Simulation summary

Calculations on ZrNi₂In₅ (I4/mmm) ((001) biaxial strain, ε = +1%) with r²SCAN yield a lattice strain perpendicular to the (001) planes of -0.931 %.
Calculations on chalcopyrite-type CuPN₂ ((001) biaxial strain, ε = +2.4%) with HSE yield a lattice strain perpendicular to the (001) planes of -2.452 %.